Simulation summary

Crystal, Symmetry, Method, Result
orthorhombic CaY2Te4, Imma, r2SCAN+rVV10, calculated band gap 0.8 eV
monoclinic K2Sr3Si3O10, C2/c, r²SCAN, energy of formation -3.0 eV per atom